Compound	Symmetry	System	Functional	Result
francium thorium iodide (Fr2ThI6)	P-3m1	(0001) surface plane, film thickness 13.7 Å	r2SCAN+D3(BJ)-ATM	electron affinity 2.58 eV
Sr4CaCdPNBi2	P4mm	-	BEEF-vdW	volume 31.5 Å³ per atom
intermetallic Zr5Pt3	P6_3/mcm	-	hybrid DFT (HSE06)	density of states within about 0.4 eV of the Fermi level 0.644 states/eV per atom
MgSc2N	P63/mmc	(11-20) surface, 6.4 Å film	r2SCAN+D3(BJ)-ATM	work function 3.16 eV